Calculated properties

[DFT (PBEsol)] AuCu3 (P-6m2, No. 187): cell length a = 2.686 angstrom, c-axis length = 8.430 angstrom
[HSE06@PBE] BiSb3Se4Te2 (Pm, No. 6), two-dimensional structure, 2 layers (remark: doubtful): electron affinity χ = 4.56 eV